* Cu2Al3 (C2/m): r²SCAN density of electronic states g(E) within roughly 0.2 eV on either side of the Fermi level 0.294 states/eV per atom
* gray tin (Sn), (111) surface plane, d_slab = 11.3 Å, hydrogen termination: optB88-vdW density of electronic states g(E) within roughly 0.2 eV on either side of the Fermi level 0.035 states/eV per atom, surface energy referenced to the bulk and molecular H2 0.439 J/m^2
* CuAu, (110) slab, about 10 Å thick, with nickel in place of the outermost gold: PBE (remark: doubtful) density of electronic states g(E) within roughly 0.2 eV on either side of the Fermi level 0.476 states/eV per atom
* Ti4HfN5 (I4/m, no. 87): r²SCAN density of electronic states g(E) within roughly 0.2 eV on either side of the Fermi level 0.422 states/eV per atom
* Fe4Cr (C2/m, no. 12), (100) surface plane, 11.4 Å thick film: PBEsol density of electronic states g(E) within roughly 0.2 eV on either side of the Fermi level 0.951 states/eV per atom, spin polarization near the Fermi level 6.63 %, maximum local spin moment 2.473 μ_B
* NiZrSi2 (Pmn2_1, no. 31), (010) surface plane, 17.2 Å thick film: PW91 density of electronic states g(E) within roughly 0.2 eV on either side of the Fermi level 0.449 states/eV per atom
* TiTa2Nb2N5 (C2/m), (100) surface, 10.4 Å film: PBEsol density of electronic states g(E) within roughly 0.2 eV on either side of the Fermi level 0.430 states/eV per atom
* face-centered cubic Zr, (001) surface plane, 8.9 Å thick film: PBEsol density of electronic states g(E) within roughly 0.2 eV on either side of the Fermi level 1.798 states/eV per atom
* 4H-NbSe2 (P-6m2), sheet, 3 layers: PBE+D3(BJ) density of electronic states g(E) within roughly 0.2 eV on either side of the Fermi level 0.860 states/eV per atom
* Ag2Pt3 (C2/m, no. 12), (001) surface plane, 9.0 Å thick film: r²SCAN density of electronic states g(E) within roughly 0.2 eV on either side of the Fermi level 0.745 states/eV per atom
* Ga4Na (I4/mmm, no. 139), (100) surface plane, 8.4 Å thick film: r²SCAN (remark: doubtful) density of electronic states g(E) within roughly 0.2 eV on either side of the Fermi level 0.362 states/eV per atom
* NiRu (R-3m, no. 166), (11-20) surface plane, 9.2 Å thick film: PBE density of electronic states g(E) within roughly 0.2 eV on either side of the Fermi level 1.807 states/eV per atom